Calculated properties

Q: What does RPBE//rev-vdW-DF2 give for the reaction Si2Cl6* → 2 SiCl3* on Si-terminated CoSi2(111) precovered with 3.4 acac per nm² (1.49 nm² cell, acac: acetylacetonate) (remark: the surface itself rearranges; the layer rearranges into a lower form than its reference; the layer has a lower arrangement that the search missed; counts from the reactant's rearranged layer; the top may be too high, as its layer is in a higher form than the reactant's; the barrier may be too low, as DFT didn't follow the whole path; the reactant is unbound in this method, so this means little)?
A: The activation barrier from the adsorbed reactant is 1.74 eV.

Task: estimate the DFT-HSE06 result for N on O's site next to N on O's site in HfSiO4 (space group I41/amd) (charge +1, spin 1/2, about C1 symmetry, nucleus: Si with 3 O at 1.60 to 1.61 Å and 1 N at 1.78 Å, 1.78 Å from the atom with the most spin) (remark: a lower, rearranged state exists; the isotropic part lacks core polarization).
Answer: principal ²⁹Si hyperfine value (smallest in size) 20.6 MHz, principal ²⁹Si hyperfine value (middle in size) 22.6 MHz and principal ²⁹Si hyperfine value (largest in size) 22.8 MHz

Q: What does RPBE//rev-vdW-DF2 give for SiHI2 adsorbed on Si-terminated C54-TiSi2(111) precovered with 10.3 CH3 per nm² (1.36 nm² cell) (remark: the same calculation in rev-vdW-DF2 missed its lab check on clean surfaces; the surface itself rearranges; includes a transfer of charge that depends on the cell, and is probably overstated; the layer has a lower arrangement that the search missed; may include a further rebuilding of the surface; it binds differently on the clean surface)?
A: The change in adsorption energy from the clean surface (positive if weaker) is 1.56 eV.

Task: estimate the harmonic transition-state theory on rev-vdW-DF2 result for the transfer of a single fluorine atom from adsorbed Al(CH3CH(CH2)CH3)F2 to the aluminum-terminated NiAl(100) surface leaving adsorbed Al(CH3CH(CH2)CH3)F (remark: this method missed its lab check on barriers).
Answer: log10 of the forward rate constant in s⁻¹ (200 °C) 8.8, log10 of the forward rate constant in s⁻¹ (300 °C) 9.6, log10 of the forward rate constant in s⁻¹ (400 °C) 10.1, log10 of the backward rate constant in s⁻¹ (300 °C, per site at unit coverages) 9.5 and log10 of the reaction probability per collision from the gas (300 °C) 0.0

Task: estimate the r²SCAN+rVV10 result for the reaction SiF4(g) → SiF3* + F* (dissociative adsorption) at two neighbouring top atoms (bare C and bare C) on otherwise H-saturated 4H-SiC(000-1) (periodic surface cell, 0.98 nm²) (remark: not checked against measurements).
Answer: adsorption energy before reaction (negative if bound) -0.32 eV and reaction energy (from the separated reactants to the product) -1.82 eV

Task: estimate the rev-vdW-DF2 result for CH3C(CH3)NCH adsorbed on Ni/Si-terminated NiSi(010) (axes b < a < c).
Answer: net Bader charge on the adsorbate -1.71 e, work function change on adsorption (one adsorbate per 1.16 nm²) -0.62 eV and highest harmonic wavenumber of the adsorbate 3017 cm-1

Task: estimate the DFT-HSE06 result for V_O with added N near the a-SiO2/a-InGaZnO4 interface (z = 6.3 Å into amorphous InGaZnO4, with z = 0 at interface 2) (remark: one site in one model).
Answer: net spin moment (charge state -1) 0.00 μB, length of the N atom's shortest bond, to Zn (charge state -1) 1.906 Å and intrinsic atomic orbital (IAO) charge of the N atom (charge state -1) -1.40 e

Q: What does DD-r²SCAN + one-dimensional multiphonon theory with HSE06 coupling give for a nearest-neighbor C_Si–V_O pair in low quartz (silica) (net magnetization 0 μB (q = 0), 1 μB (q = -1), metastable geometry for q = -1) (remark: from an extrapolated curve; such values missed their lab check badly, and real capture can be far faster)?
A: The direct multiphonon capture cross-section at 300 K (electron capture at charge 0) is 1.1e-14 cm².

Task: estimate the PBE0-D3(BJ)/SMD//B3LYP-D4 result for the conversion of SiF2(OH)(CH3) and H2O2 to SiF2(OH)(OCH3) and H2O in an aqueous medium (undissociated species, c = 1 mol/L, pure H2O as implicit solvent only) (remark: checked against only a few measurements).
Answer: Gibbs energy of reaction at 25 °C -308.8 kJ/mol

Q: What does PBEsol on r²SCAN+rVV10 geometries give for (0001)-oriented wurtzite Al0.67Sc0.33N between short-circuited rhodium-terminated RhAl(001) electrodes (8 cation planes thick, ordered alloy with zigzag chains of the rarer cation, CsCl-type RhAl strained to fit the film, abrupt single-domain model, polarized from bottom to top, with one N moved from the film's outermost layer into the electrode at the bottom interface, one per 83 Å², neutral cell) (remark: not checked against measurements; the electrode is strained by up to 5.3%)?
A: The energy to move that N into the electrode is 3.27 eV.

Q: What does r²SCAN+rVV10 give for Gd in place of Hf paired with a vacancy of O at the 180° domain wall on (100) in polar orthorhombic (Pca21) Hf0.5Zr0.5O2 (with the tetragonal pattern reversed and the polar layers in register, cations ordered in planes that alternate along c, charge +1, defect at (0, 0, 0) and (0.25, -0.25, 0.25) of the non-polar parent's cell, 3-fold O site, one defect per 51 Å² of wall) (remark: not checked against measurements; the wall slides freely from some places; uncorrected for its images' field, which can attract the wall)?
A: The binding energy to the wall (positive if they attract) is 1.319 eV.

Q: What does r²SCAN molecular dynamics give for one impact of a neutral 35 eV Ar atom on bare amorphous Al2O3 (incident along the normal, aimed at a point 0.1 Å from the highest Al atom, on a line that passes 0.10 Å from Al 0.5 Å below the top and 1.69 Å from O at the top, slab at 0 K, depths below the host's highest atom, negative above it) (remark: one trajectory, not a mean; a learned potential made the glass)?
A: The depth of the projectile (at 71.3 fs) is -0.94 Å, the depth of the projectile (at 95.1 fs) is -1.29 Å and the depth of the projectile (at 120.7 fs) is -1.67 Å.

Task: estimate the DFT-HSE06 result for a nearest-neighbor Ga_Zr–F_i pair in baddeleyite (zirconia) (charge -1, spin 1/2, about C1 symmetry, nucleus: O with 3 Zr at 2.05 to 2.11 Å, 4.59 Å from the atom with the most spin) (remark: this charge is never the stable one).
Answer: net p spin on the atom (in its PAW sphere) 0.014 electrons

Q: What does RPBE//r²SCAN+rVV10 give for the removal of one surface atom as H2O(g) on rearranged form of bare β-Ga2O3(010), after adsorbing 10.2 HCl per nm² (1.37 nm² cell) (remark: not checked against measurements; a rebuilt layer, which a real surface needn't reach; an upper bound)?
A: The removal energy (at the easiest site found, with any ligands taken from the surface) is 0.66 eV.

Task: estimate the PBEsol + non-self-consistent spin-orbit coupling on rescaled r²SCAN geometries result for a free-standing 0.47 nm diameter [100] nanowire of PtAl2 (space group Fm-3m) (6 atoms per repeat, as Al4Pt2, 300 K, current along the wire) (remark: not checked against measurements).
Answer: ballistic conductance (Fermi level shifted by -0.2 eV) 1.01 G₀, ballistic conductance (Fermi level shifted by -0.1 eV) 1.35 G₀, ballistic conductance (Fermi level shifted by +0.1 eV) 1.61 G₀ and ballistic conductance (Fermi level shifted by +0.2 eV) 1.05 G₀

Q: What does r²SCAN with semicore states give for an O atom (bonded to 3 Ga at 1.87 to 1.92 Å) in amorphous indium gallium zinc oxide with an atomic ratio of In:Ga:Zn = 1:4:1 (quenched structure 7, no defects) (remark: such values missed their lab check; a learned potential made the glass)?
A: The quadrupole coupling C_Q of ¹⁷O is 5.75 MHz.